Computed values

* face-centered cubic lead, resistance: 4, gap: 0.97: scqubits limiting temperature of the qubit 0.68 K, common logarithm of the relaxation time in μs that quasiparticles allow at 0.5 K 4.7
* white tin (tin), resistance: 4, gap: 0.67: scqubits limiting temperature of the qubit 0.48 K, common logarithm of the relaxation time in μs that quasiparticles allow at 0.5 K 1.7